Calculated properties

formula	symmetry	case	method	remark	substitution energy [eV]
Ba2 Hf1 Mo1 O6	Fm-3m	K substitutional on Ba, site fraction 1/8	mBEEF	doubtful: it includes the strain energy of another functional's geometry	2.1